GeSi₄C₂ (No. 8), point defect Al_Si (site 5 of 8), 1 in 24
functional: r2SCAN+SOC
remark: doubtful: it includes the strain energy of another functional's geometry
substitution energy: 0.78 eV